Computed values

We ran harmonic transition-state theory on optB88-vdW//rev-vdW-DF2 on the reaction Ir(EtCp)(chd)* → Ir(cyclo[C(CHCH3)CHCHCHCH])(chd)* + H* on Ir(111) precovered with 7.4 O per nm² (1.61 nm² cell, chd: 1,3-cyclohexadiene) (remark: the same calculation in rev-vdW-DF2 missed its lab check on clean surfaces' barriers; includes a transfer of charge that depends on the cell, and is probably overstated; an adsorbed state may be short-lived; the barrier may be too high, as the path starts above the reactants' lowest state; may be too fast, as any rise to the separated fragments isn't counted) and found that its log10 of the forward rate constant in s⁻¹ at 200 °C is 0.8, its log10 of the forward rate constant in s⁻¹ at 300 °C is 2.8 and its log10 of the forward rate constant in s⁻¹ at 400 °C is 4.2.
When the reaction N-AlMe2* + NH3 + NH3 → N-AlMe(NH2)* + CH4 + NH3 (co-reactant's ligand exchange; following N-H* + AlMe3 → N-AlMe2* + CH4; the grafted Al is bonded to one N and two NH2 of the surface) on β-Si3N4(0001) with 6.0 NH2 and 6.0 NH per nm² (1.50 nm² cell) is calculated with ωB97M-V//r2SCAN+rVV10 (remark: r2SCAN+rVV10 missed its lab check on barriers; other bonds change too), the reverse reaction barrier relative to the adsorbed product state is 2.15 eV.
When the reaction of surface-bound MoNF with one hydrogen adatom that leaves MoN and HF adsorbed on the Mo/N-terminated (001) face of beta-phase Mo2N is calculated with rev-vdW-DF2 (remark: this method puts whole depositions too far uphill), the ΔE_r (each adsorbed species calculated separately) is 2.15 eV.
When the band of the C-C stretch of CH bonded to two C and Ru (mixed with the skeletal bend at Ru bonded to five C and three Si; the lower in wavenumber of 2 such; one mode per cell) at the reacting site after the step Si-H* + RuCp2 → Si-Ru(C5H5)* + CpH on H–Si(100)(2×1) with one Si–H bond per dimer atom (1.2 nm² supercell) is calculated with rev-vdW-DF2 (remark: not checked against measurements; the product may have lower forms), the surface-normal component of the infrared intensity per cell is 2.7 km/mol.
We ran ωB97M-V/C-PCM//B3LYP-D4 on the reaction of HF with Zr(OH)2F–OZr(OH)3 (model compound for ZrO2) that cleaves the Zr–O linkage in aqueous solution (plus 3 explicit H2O, etchant conc. 1 M, route beginning with attachment of the incoming group to the metal) (remark: this method missed its lab check; another path, with a much lower barrier, may be taken instead; the metal has fewer neighbors than in many solids, so may react far more easily than its film; the metal may hold too few waters; ωB97M-V's barriers on metals are below measured ones; forms with a further bridge, which can be much lower, were left out) and found that its Gibbs energy of activation at 25 °C taken as the largest increase from the reactants or any preceding minimum is 17.9 kJ/mol and its lg(k/s⁻¹) per bond from Eyring theory at 25 °C and c(etchant) = 1 mol/L is 9.7.
We ran ωB97M-V/SMD//B3LYP-D4 on the first transition state in the aqueous cleavage of the Si-H bond of Si(OH)F2-H by OH⁻ (3 further explicit waters, etchant at 1 mol/L, associative path; at this point: Si-O forms and 2 H transfers) and found that its Wiberg bond order between the central Si and the leaving H is 0.83, its IAO net charge q(Si) of the central atom is 1.74 e, its charge of the departing H atom in the intrinsic atomic orbital basis is -0.24 e and its Si-O Wiberg bond order (forming bond) is 0.23.
When vapor-phase RhH(PF3)2 splitting into neutral RhH(PF3) and PF3 fragments is calculated with PBE0-D3(BJ)//ωB97X-D3(BJ) (remark: not checked against measurements), the BDE(0 K) is 1.59 eV.
When Al(CH3)ClF_ads → Al(CH3)Cl_ads + F_ads on aluminum-terminated Al3Ti(110) is calculated with rev-vdW-DF2 (remark: this method puts whole depositions too far uphill), the ΔE_r (each adsorbed species calculated separately) is 0.43 eV.
We ran ωB97M-V//r2SCAN+rVV10 on chlorotrimethylsilane adsorbed on amorphous Al2O3 with 7.2 OH per nm² (1.11 nm² cell) (remark: not checked against measurements; one patch of a glass that a learned potential made; the slab has a lower form) and found that its molecular ΔE_ads (negative for binding) is -0.75 eV.
When an O atom (bonded to 1 In, 2 Ga and 1 Zn; to 1 In and 2 Ga without the defect; 3.86 Å from the defect) at interstitial H (charge -1; as H on metal; nearest metals Zn at 1.6 Å, Ga at 1.9 Å, Zn at 2.3 Å, Ga at 2.8 Å and Ga at 3.0 Å) in amorphous In-Ga-Zn oxide (In:Ga:Zn = 2:3:1) is calculated with r2SCAN (remark: not checked against measurements; a learned potential made the glass; usually not the lowest form at this charge; without the cell's charged background, about 0.2 eV higher per unit of positive charge; with the core hole its sign may differ), the O 1s BE shift (initial state only) vs. mean O BE of the defect-free film is 0.37 eV and the change in the atom's initial-state O 1s binding energy on introducing the defect is -0.10 eV.
When gaseous Nb(vinyl)F4 (name: tetrafluoro(vinyl)niobium) is calculated with ωB97X-D3(BJ), the max. bond angle F-Nb-F is 172 degrees.
We ran rev-vdW-DF2 on N2O adsorbed on Ni(111) (remark: this method missed its lab check) and found that its adsorption energy ΔE_ads (exothermic negative) is -0.61 eV and its formation energy (gas-phase references: NH3, H2O, H2) is 3.78 eV.
When an interstitial phosphorus atom in molybdenum in Im-3m, cubic (at 1 bar P2, assuming no compound formation) is calculated with r2SCAN (remark: not checked against measurements), the log₁₀ solubility of P (P/host atomic ratio) at 100 °C is -44.8, the log₁₀ solubility of P (P/host atomic ratio) at 400 °C is -26.9 and the log₁₀ solubility of P (P/host atomic ratio) at 800 °C is -18.5.
When La3V2N6 in I4/mmm, tetragonal (DFT-r2SCAN optimised crystal structure) is calculated with r2SCAN + SOC + Boltzmann transport with a constant relaxation time (remark: the same calculation in r2SCAN missed its lab check on Hall coefficients for a constant mean free path; so anisotropic that a polycrystal's value can lie far from the mean), the normal Hall coefficient at 295 K (low field along a, negative for n-type conduction) is -5.82 ×10⁻¹⁰ m³/C, the normal Hall coefficient at 295 K in a weak magnetic field parallel to c (negative for n-type conduction) is -9.09 ×10⁻¹⁰ m³/C and the ordinary Hall effect (OHE) coefficient averaged over orientations at 295 K (weak field, negative for electrons) is -6.91 ×10⁻¹⁰ m³/C.
When the gas-phase dissociative electron attachment e⁻ + InMe2(NEt2) → InMe(NEt2) + CH3⁻ is calculated with r2SCAN-D4//ωB97X-D3(BJ) (remark: not checked against measurements), the thermochemical onset at 0 K is 2.53 eV.
We ran r2SCAN ΔSCF on r2SCAN+rVV10 geometries on a Si atom (in H8NSi3; bonded to 3 H and N; Si-N 1.80 Å) of reacted trisilylamine (split into H8NSi3 (on O and Zn) and H (on Ga)) on pristine surface of amorphous InGaZnO4 (surface coverage 0.86 nm⁻²) (remark: not checked against measurements; one small patch, and a learned potential made the glass; other products may be lower) and found that its ΔBE(Si 2p3/2) vs. Si bonded to 3 H and N in SiH3(NSi2H6)(g) is 0.22 eV, its initial-state part of the Si 2p3/2 shift (relative to Si bonded to 3 H and N in gaseous SiH3(NSi2H6)) is 1.33 eV and its final-state (screening) part of the Si 2p3/2 shift (relative to Si bonded to 3 H and N in gaseous SiH3(NSi2H6)) is -1.11 eV.
We ran HSE06 on interstitial silicon in alpha-quartz silicon dioxide (charge +3, spin 1/2, about C1 symmetry, nucleus: O with 2 Si at 1.58 to 1.67 Å, 1.58 Å from the atom with the most spin) (remark: this charge is never the stable one) and found that its isotropic ¹⁷O hyperfine constant A_iso is -75.9 MHz, its anisotropic ¹⁷O hyperfine coupling constant b (A∥ = a + 2b) is -9.10 MHz, its oxygen-17 quadrupole coupling constant (QCC) is -5.18 MHz, its quadrupole asymmetry parameter is 0.34, its atomic spin population (Voronoi partitioning) is 0.047 electrons and its atomic s spin population ρ_s (PAW sphere) is 0.008 electrons.
We ran DD-PBE0 on H_i in a-In-Ga-Zn-O (In:Ga:Zn = 1:1:2) (remark: a learned potential made the glass; not checked against measurements; in r2SCAN it would probably ionise first at some sites) and found that its standard deviation among sites of the lowest barrier to a single H jump between cations, q = -1 is 0.33 eV.
When Bi_ad on free-standing ML InSe is calculated with r2SCAN+rVV10 (remark: the carrier is lower when delocalised; the same atoms are lower as another defect; such values missed their lab check), the (0/−) CTL above the VBM is 2.48 eV, the (0/−) CTL below the CBM is -0.41 eV and the CTL (0/-1) w.r.t. vacuum is -3.79 eV.
We ran LAK with a full core hole on r2SCAN geometries on an O atom (neighbours In at 2.09 Å (which has 4 O), Zn at 2.22 Å (5 O), In at 2.22 Å (5 O), In at 2.28 Å (6 O)) in amorphous In-Ga-Zn oxide (In:Ga:Zn = 4:1:1) (defect-free, quenched sample 4, 1 eV broadening, energy scale calibrated to ZnO's measured peak) (remark: not checked against measurements; a learned potential made the glass) and found that its σ_peak (O K-edge absorption, 1st of 2 peaks) is 1.20 Mb and its O K-edge absorption cross section at the 2nd of 2 peaks is 0.33 Mb.
When the 180° domain wall on (100) in tetragonal KNbO3 (at -2% biaxial strain across the polar axis) is calculated with r2SCAN+rVV10 (remark: this method missed its lab check), the 2ξ from tanh fit of the wall profile is 2.0 Å.
When the reaction CCCHCHCC* → CHCHCC* + C2* on Si/Ti-terminated C54-TiSi2(131) (axes a < b < c) is calculated with harmonic transition-state theory on optB88-vdW//rev-vdW-DF2 (remark: the same calculation in rev-vdW-DF2 missed its lab check on barriers; the saddle has no imaginary mode on a rigid slab; a much lower path may exist; the saddle is mainly another motion than the bond's breaking), the log10 of the forward rate constant in s⁻¹ at 200 °C is -4.5, the log10 of the forward rate constant in s⁻¹ at 300 °C is -1.3, the log10 of the forward rate constant in s⁻¹ at 400 °C is 0.9 and the log10 of the site-normalized backward rate constant in s⁻¹ at unit coverages, 300 °C is -1.1.
We ran r2SCAN+rVV10 on layered hexagonal (held flat) Al0.67Sc0.33N with Ti on 6.25% of the cation sites and compensating vacancies on 2.08% of the cation sites (stress-free, one quasi-random Al28Sc16Ti3N48 cell) (remark: not checked against measurements) and found that its energy referenced to the wurtzite polymorph is 34.4 meV per formula unit.
When layered hexagonal phase of Al0.75Sc0.25N with a gadolinium cation fraction of 4.17%, constrained to stay flat (fully relaxed Al34Sc12Gd2N48 supercell, one special quasi-random structure) is calculated with HSE06 on r2SCAN+rVV10 geometries (remark: not checked against measurements), the energy referenced to the wurtzite polymorph is 138.5 meV per formula unit.